Simulation summary

Q: What does r²SCAN give for Se₀.₅₅S₀.₄Ge₀.₀₅ glass (remark: a learned potential made the glass)?
A: The εs is 6.06.

Task: estimate the r²SCAN+rVV10 result for Al₀.₇₆B₀.₁₈Si₀.₀₆Ox glass (remark: a learned potential made the glass).
Answer: density 2.998 g/cm3, E-modulus 147 GPa, avg. CN of cations 4.34, average bond distance 1.747 angstrom and E_form -3.07 eV/atom

Q: What does r²SCAN+D3 give for S₀.₆₇Ge₀.₁₉As₀.₁₄ glass (remark: a learned potential made the glass)?
A: The E_form is -0.187 eV/atom.

Q: What does r²SCAN with HSE06's shift give for As₀.₄₃Te₀.₃Sb₀.₂Se₀.₀₇ glass (remark: a learned potential made the glass; this method failed a lab check: Tauc gap, between like materials)?
A: The calculated Tauc optical gap is 0.674 eV.

Q: What does r²SCAN with HSE06's shift give for amorphous Si70Al30 oxynitride with 50% N (remark: a learned potential made the glass)?
A: The calculated Tauc optical gap is 5.11 eV and the n(633 nm) is 1.809.

Q: What does r²SCAN with HSE06's shift give for Se₀.₅₂Sb₀.₄Te₀.₀₈ glass (remark: a learned potential made the glass)?
A: The n(1550 nm) is 3.452.

Task: estimate the r²SCAN with HSE06's shift result for amorphous Si61C27H12 (2.394 g/cc) (remark: a learned potential made the glass; this method failed a lab check: refractive index).
Answer: n(633 nm) 3.444

Task: estimate the r²SCAN with HSE06's shift result for amorphous Si55Al20B15Ca10 oxide (remark: a learned potential made the glass).
Answer: calculated Tauc optical gap 7.10 eV and n(633 nm) 1.541

Task: estimate the r²SCAN+rVV10 result for silicon-boron-carbon-nitrogen glass (5 at.% Si, 25 at.% B, 55 at.% C and 15 at.% N, 3.049 g/cm3) (remark: a learned potential made the glass).
Answer: E-modulus 491 GPa, average coordination number Z 3.71, average bond distance 1.575 angstrom, E_form 0.158 eV/atom and P 13 GPa

Q: What does r²SCAN with HSE06's shift give for Se₀.₄₅Ga₀.₂₈As₀.₂₂Sb₀.₀₅ glass (remark: a learned potential made the glass)?
A: The n(1550 nm) is 2.974.

Q: What does r²SCAN with HSE06's shift give for amorphous Sb22Ge15Se50Te13 (remark: a learned potential made the glass; this method failed a lab check: Tauc gap, between like materials)?
A: The calculated Tauc optical gap is 1.26 eV.

Task: estimate the r²SCAN result for Zr₀.₅₆N₀.₂₈Ta₀.₀₈W₀.₀₈ glass (remark: a learned potential made the glass).
Answer: density 8.208 g/cm3, average coordination number Z 10.7, average bond distance 2.889 angstrom and E_form -0.784 eV/atom

Q: What does r²SCAN+D3 give for amorphous As19Ge7Sb7S67 (remark: a learned potential made the glass)?
A: The E_form is -0.115 eV/atom.

Task: estimate the r²SCAN result for Ti₀.₈₅Pb₀.₀₈Nb₀.₀₇Ox glass (remark: a learned potential made the glass).
Answer: εs 35.0

Q: What does r²SCAN give for Al₀.₃₉Hf₀.₃₇Zr₀.₂₄Ox glass (remark: a learned potential made the glass)?
A: The εs is 17.2.

Q: What does r²SCAN give for amorphous Si15Se62S23 (remark: a learned potential made the glass)?
A: The εs is 6.25.

Task: estimate the r²SCAN+rVV10 result for silicon-boron-carbon-nitrogen glass (5 at.% Si, 18 at.% B, 59 at.% C and 18 at.% N, 2.186 g/cm3) (remark: a learned potential made the glass).
Answer: E-modulus 204 GPa, average coordination number Z 3.10, average bond distance 1.511 angstrom, E_form 0.124 eV/atom and P -2.6 GPa

Task: estimate the r²SCAN with HSE06's shift result for Ti₀.₆₁Bi₀.₂₉W₀.₁Ox glass (remark: a learned potential made the glass).
Answer: calculated Tauc optical gap 3.65 eV and n(633 nm) 2.395

Q: What does r²SCAN with HSE06's shift give for silicon boron oxynitride glass (Si₀.₈₃B₀.₁₇O₀.₂₅₉N₁.₁₀₄) (remark: a learned potential made the glass)?
A: The calculated Tauc optical gap is 4.52 eV and the n(633 nm) is 1.949.

Q: What does r²SCAN+rVV10 give for silicon yttrium aluminum oxynitride glass (Si₀.₆₇Y₀.₂₅Al₀.₀₈O₁.₂₂₃N₀.₄₀₈) (remark: a learned potential made the glass)?
A: The density is 3.300 g/cm3, the E-modulus is 111 GPa, the avg. CN of cations is 4.61, the average bond distance is 1.903 angstrom and the E_form is -2.68 eV/atom.

Task: estimate the r²SCAN with HSE06's shift result for amorphous Sb26Ge20S49Se5 (remark: a learned potential made the glass; this method failed a lab check: Tauc gap, between like materials).
Answer: calculated Tauc optical gap 1.33 eV

Task: estimate the r²SCAN with HSE06's shift result for Te₀.₅₂Ge₀.₂₈S₀.₂ glass (remark: a learned potential made the glass; this method failed a lab check: Tauc gap, between like materials).
Answer: calculated Tauc optical gap 0.653 eV

Task: estimate the r²SCAN with HSE06's shift result for amorphous Ge11Sb11Se39Te39 (remark: a learned potential made the glass).
Answer: n(1550 nm) 3.717

Q: What does r²SCAN give for Ga₀.₅₅Zn₀.₁₇Mg₀.₁₅Sn₀.₁₃Ox glass (remark: a learned potential made the glass)?
A: The εs is 12.0.

Q: What does r²SCAN give for glassy Co₀.₅₁Fe₀.₂₇B₀.₂₂ (remark: a learned potential made the glass)?
A: The density is 7.936 g/cm3, the average coordination number Z is 12.1, the average bond distance is 2.414 angstrom and the E_form is -0.000938 eV/atom.

Q: What does r²SCAN with HSE06's shift give for Ti₀.₆₁Bi₀.₂₂La₀.₁₇Ox glass (remark: a learned potential made the glass)?
A: The calculated Tauc optical gap is 3.74 eV and the n(633 nm) is 2.361.

Q: What does r²SCAN+rVV10 give for amorphous Si73B27 oxynitride with 25% N (remark: a learned potential made the glass)?
A: The density is 2.324 g/cm3, the E-modulus is 83.5 GPa, the avg. CN of cations is 3.69, the average bond distance is 1.604 angstrom and the E_form is -2.30 eV/atom.

Q: What does r²SCAN give for Se₀.₄₅As₀.₂₇Sb₀.₂Si₀.₀₈ glass (remark: a learned potential made the glass)?
A: The εs is 14.6.

Q: What does r²SCAN+rVV10 give for amorphous Ti87Bi8Zr5 oxide (remark: a learned potential made the glass)?
A: The density is 4.542 g/cm3, the E-modulus is 121 GPa, the avg. CN of cations is 5.74, the average bond distance is 1.990 angstrom and the E_form is -3.19 eV/atom.

Task: estimate the r²SCAN result for B₀.₄Mo₀.₃₇W₀.₂₃ glass (remark: a learned potential made the glass).
Answer: density 11.30 g/cm3, average coordination number Z 11.3, average bond distance 2.576 angstrom and E_form -0.0255 eV/atom

Q: What does r²SCAN with HSE06's shift give for Te₀.₅₆Ge₀.₂Se₀.₁₆Ga₀.₀₈ glass (remark: a learned potential made the glass)?
A: The n(1550 nm) is 3.915.

Q: What does r²SCAN with HSE06's shift give for silicon aluminum oxynitride glass (Si₀.₇Al₀.₃O₀.₇₉₄N₀.₇₀₄) (remark: a learned potential made the glass)?
A: The calculated Tauc optical gap is 5.18 eV and the n(633 nm) is 1.769.